DFT results

compound  symmetry  theory  N(E$_F$) [per eV per atom]
MnHfGe  I4/mmm, no. 139  r2SCAN meta-GGA  0.62